{"compound": "diamond cubic Si", "space_group": "Fd-3m", "system": "interstitial Os, charge 0, spin 1, about Td symmetry, nucleus: Si with 4 Si at 2.35 to 2.36 Å, 5.95 Å from the atom with the most spin, mean of 12 alike", "method": "r2SCAN on HSE06 geometries", "remark": "the isotropic part lacks core polarization", "isotropic ²⁹Si hyperfine coupling a [MHz]": -4.59, "axial ²⁹Si hyperfine coupling b (A∥ = a + 2b) [MHz]": -0.43}